First-principles data

GGA-PBE predicts that rock-salt YSe (Fm-3m) (-3% biaxial strain in the (001) plane, other dimensions held) has a DOS within ~0.2 eV of EF of 0.476 states/eV per atom, an average electron speed at the Fermi level of 8.531 10⁵ m/s, an energy difference ΔE with respect to the unstrained lattice of 32.23 meV atom⁻¹ and an average in-plane stress (σxx + σyy)/2 (tensile > 0) of -7.818 GPa.

PET-OMAD-S (machine-learned potential) predicts that CGeSi14 (No. 111) has an E_f of 0.1 eV per atom.